{"formula": "PbSnGe2Se4", "sg": "#6", "xc": "rVV10", "mean separation ⟨d⟩ between tin and its 3 closest neighbors [Å]": 2.827, "mean separation ⟨d⟩ between lead and its 3 closest neighbors [Å]": 2.943}